Calculated properties

At the r2SCAN level, LiAuF4 (C2/c) shows a phonon cutoff frequency of 642 1/cm, a highest Γ-point LO phonon wavenumber of 642 1/cm, a centroid of the phonon DOS of 293 1/cm, a Debye temperature ΘD based on the mean phonon frequency ⟨ω⟩ of 562 K, a largest gap in the phonon spectrum of 90 1/cm and a zero-point energy of 54.5 meV/atom.
According to r2SCAN+rVV10 and r2SCAN, CdZnTeSe (#9) has a stiffness coefficient c46 of -0.1 GPa.
According to r2SCAN, Sc4C3 (#220) has a heat capacity per unit mass at room temperature of 0.645 J/g·K.
At the r2SCAN+rVV10 level, AgIn4AlSe8 (#111) shows an Ag-projected ⟨ωph⟩ of 74 1/cm, an In-projected ⟨ωph⟩ of 122 1/cm, an Al-projected ⟨ωph⟩ of 305 1/cm and a Se-projected ⟨ωph⟩ of 144 1/cm.
At the r2SCAN level, BaTa6O16 (Amm2) shows a bulk modulus of 206 GPa.
According to r2SCAN+U, BaMnGaF7 (#15) has an average on-site harmonic force constant for barium of 90 N/m, an average on-site harmonic force constant for manganese of 148 N/m, an average on-site harmonic force constant for gallium of 383 N/m and an average on-site harmonic force constant for fluorine of 114 N/m.
According to r2SCAN+rVV10, HgSnS (#156) (remark: without LO-TO splitting) has a highest optical phonon frequency at Γ of 314 1/cm.
At the r2SCAN level, stenonite (Sr2Al(CO3)F5) (calculated at 300 K) shows a 50% thermal conductivity accumulation frequency of 46 1/cm and a 90% thermal conductivity accumulation frequency of 125 1/cm.